Simulation summary

At the DFT-PBEsol level, tetragonal PtNi4Al5 (P4/m, No. 83) ((001) in-plane biaxial strain of -1%) shows a DOS within ~0.2 eV of EF of 0.407 states/eV per atom, a ΔE vs. the undeformed cell of 1.177 meV/atom and a mean in-plane stress (negative in compression) of -1.162 GPa.